Computed values

r²SCAN gives Pd3AgBi [P21/m] a free-carrier plasma frequency of 4.65 eV, an rms electron group velocity at E_F of 5.82 ×10⁵ m/s, a product of resistivity and mean free path of 13.8 ×10⁻¹⁶ Ω m², a plasma frequency along the direction where it is lowest of 4.09 eV, a largest principal plasma frequency of 5.23 eV and a ρλ product along the best axis of 11.5 ×10⁻¹⁶ Ω m².
r²SCAN predicts that Sc2W4Si5 [Ibam] has a free-carrier plasma frequency of 2.46 eV, an rms electron group velocity at E_F of 2.89 ×10⁵ m/s, a product of resistivity and mean free path of 25.8 ×10⁻¹⁶ Ω m², a plasma frequency along the direction where it is lowest of 1.92 eV, a largest principal plasma frequency of 3.07 eV and a ρλ product along the best axis of 17.8 ×10⁻¹⁶ Ω m².